DFT results

| compound | space group | theory | volume-specific absorption cross-section σ_abs/V of a small sphere in H₂O (400–700 nm) [μm²/μm³] | volume-specific absorption cross-section σ_abs/V of a small sphere in H₂O (700–1350 nm) [μm²/μm³] |
|---|---|---|---|---|
| Ba₄AgAu | P4/mmm, No. 123 | r2SCAN | 38 | 8.7 |
| LaYMo₂Si₂C | Cm, No. 8 | r2SCAN | 14 | 4.8 |